DFT results

Task: estimate the r²SCAN on HSE06 geometries result for a magnesium-for-gallium substitution in monoclinic Ga₂O₃ (charge +1, spin 1, on the Ga site with 6 O at a mean 2.00 Å, about C1 symmetry, nucleus: Ga with 4 O at 1.82 to 1.90 Å, 4.3 Å from the atom with the most spin, mean of 2 alike) (remark: the isotropic part lacks core polarization; in a test radical the isotropic part was over 25% off the all-electron value).
Answer: A_iso(⁶⁹Ga) -23.1 MHz and dipolar hyperfine coupling T(⁶⁹Ga) (A∥ = A_iso + 2T) 0.49 MHz

Task: estimate the PBEsol on HSE06 geometries result for a boron-for-gallium substitution paired with a gallium vacancy in GaN (charge -2, spin 1/2, about C1 symmetry, nucleus: Ga with 4 N at 1.93 to 1.99 Å, 1.99 Å from the atom with the most spin) (remark: the isotropic part lacks core polarization).
Answer: A_iso(⁶⁹Ga) -76.8 MHz and dipolar hyperfine coupling T(⁶⁹Ga) (A∥ = A_iso + 2T) -1.03 MHz